DFT results

According to HSE, InAl2As3 in I-4m2 (on the lattice of InAl2P3) has a calculated smallest direct gap of 2.185 eV.